DFT results

Fe7Co [R-3m], neutral Fe vacancy (site 3 of 4), 32-atom cell, Co-rich / PBEsol / defect formation energy: 2.13 eV
Mg3PdCu [Cmcm], neutral Mg-on-Cu antisite, 30-atom cell, from the pure elements / r²SCAN / defect formation energy: 0.20 eV
HfTa5C6 [P4/mmm], neutral Ta-site vacancy (site 1 of 3), 48-atom cell, from the pure elements / r²SCAN+SOC (remark: doubtful: it includes the strain energy of another functional's geometry) / defect formation energy: 3.93 eV
La2Pd5Zn2 [P4/mmm], neutral Zn interstitial, 36-atom cell, from the pure elements / HSE06 (remark: doubtful: it includes the strain energy of another functional's geometry) / defect formation energy: 0.94 eV